- CaPd2Au10 (P-1), neutral Au vacancy (14-fold site), 26-atom cell, from the pure elements: SevenNet-0 (machine-learned potential) defect formation enthalpy ΔH_f 0.5 eV
- tetragonal K4H3F (I4/mmm, tetragonal), V_H (q = 0) (site 2 of 2), relative to the pure elements, supercell of 32 atoms: SevenNet-l3i5+D3(BJ) (machine-learned potential) defect formation enthalpy ΔH_f 0.4 eV
- tetragonal EuNiGe3 (I4mm, tetragonal), V_Ni (q = 0), relative to the pure elements, supercell of 25 atoms: PBEsol defect formation enthalpy ΔH_f 1.6 eV
- K2MgCl2I2 (I4/mmm), neutral K vacancy, 35-atom cell, from the pure elements: r2SCAN defect formation enthalpy ΔH_f 4.8 eV
- cubic TiFeNiAl (F-43m, cubic), V_Ni (q = 0), relative to the pure elements, supercell of 32 atoms: MS-PBEl (remark: doubtful: it includes the strain energy of another functional's geometry) defect formation enthalpy ΔH_f 2.0 eV
- rhombohedral SrIrCuZn (R3m, rhombohedral), Cu_Zn (q = 0), relative to the pure elements, supercell of 32 atoms: MACE-MPA-0 (machine-learned potential) defect formation enthalpy ΔH_f 0.5 eV
- trigonal Ac2NOCl (P3m1, trigonal), V_Ac (q = 0) (next to 1 N and 3 O), relative to the pure elements, supercell of 30 atoms: SevenNet-l3i5 (machine-learned potential) defect formation enthalpy ΔH_f 7.3 eV
- HfZr2TiS8 (Cm), neutral Hf-on-Zr antisite (site 2 of 2), 24-atom cell, from the pure elements: r2SCAN (remark: doubtful: it includes the strain energy of another functional's geometry) defect formation enthalpy ΔH_f -0.1 eV
- TaWMoSi6 (I4mm), neutral Ta-on-W antisite, 36-atom cell, from the pure elements: LDA (remark: doubtful: it includes the strain energy of another functional's geometry) defect formation enthalpy ΔH_f -0.3 eV
- cubic HfZrZn4 (F-43m, cubic), Zn_Zr (q = 0), relative to the pure elements, supercell of 24 atoms: PET-OMAD-S (machine-learned potential) defect formation enthalpy ΔH_f 0.8 eV
- monoclinic Cu2HgSiS2Se2 (C2, monoclinic), Si_Cu (q = 0), relative to the pure elements, supercell of 32 atoms: HSE06 (remark: doubtful: it includes the strain energy of another functional's geometry) defect formation enthalpy ΔH_f 3.3 eV
- Cd2Zn5S7 (R3m), neutral Cd vacancy (site 1 of 2), 42-atom cell, from the pure elements: optPBE-vdW (remark: doubtful: it includes the strain energy of another functional's geometry) defect formation enthalpy ΔH_f 3.0 eV
- orthorhombic CdHg3Zn4Te8 (Pmm2, orthorhombic), V_Te (q = 0) (next to 1 Cd, 2 Hg and 1 Zn), relative to the pure elements, supercell of 32 atoms: HSE06 (remark: doubtful: it includes the strain energy of another functional's geometry) defect formation enthalpy ΔH_f 2.3 eV
- Zr2PtPdCu2In2 (P-4m2), neutral In vacancy, 32-atom cell, from the pure elements: PBEsol defect formation enthalpy ΔH_f 1.6 eV
- tetragonal Au7AgGa2Sb2 (I4/mmm, tetragonal), V_Au (q = 0) (10-fold site), relative to the pure elements, supercell of 24 atoms: OFR2 (remark: doubtful: it includes the strain energy of another functional's geometry) defect formation enthalpy ΔH_f 0.8 eV
- rhombohedral FeCo2 (R3m, rhombohedral), Co_Fe (q = 0) (6-fold site), 24-atom supercell, Fe-rich conditions: r2SCAN (remark: doubtful: it includes the strain energy of another functional's geometry) defect formation enthalpy ΔH_f -0.2 eV